r2SCAN on HSE06 geometries gives Si on N's site in wurtzite GaN (space group P63mc) (charge 0, spin 1/2, about C1 symmetry, nucleus: Ga with 4 N at 1.93 to 1.95 Å, 4.94 Å from the atom with the most spin) a ⁶⁹Ga quadrupolar coupling constant CQ of -3.68 MHz and an integrated spin magnetization in the atom's Voronoi volume of 0.006 electrons.